- NiAu4Cu5 (space group P4/mmm), (110) surface, 4.1 Å film: optPBE-vdW vacuum work function 5.27 eV